r2SCAN+rVV10 predicts that Ce2ZnSb4 (space group P-4m2) has a volume of 27.5 Å³ per atom. DFT (r2SCAN) gives Ta2V3Ru (space group R-3m) a volume of 15.0 Å³ per atom.